Simulation summary

[r²SCAN+rVV10] bare silicon (001) surface with a 2×1 reconstruction, band of the wag of AsH2 bonded to Si (one mode per cell) at the reacting site after the step AsH3(g) → AsH2* + H* (at the two atoms of one dimer (bare Si and bare Ge)), 2.4 nm² surface cell (remark: the product may have lower forms): vibrational frequency in the harmonic approximation = 595 cm^-1, vibrational wavenumber in the harmonic approximation with hydrogen exchanged for deuterium = 444 cm^-1
[HSE06 at r²SCAN's lattice] α-quartz silica, C(Si)-F(O) pair, charge 0, C1 symmetry, local vibrational mode: the highest of 4, mainly a stretch of O-C (remark: its lab check passed, but had no case like this): vibrational frequency in the harmonic approximation = 1347 cm^-1